With hybrid DFT (HSE06), we obtain for Rb4TeSeS4 (space group Cm) a calculated direct gap Eg,dir of 2.045 eV.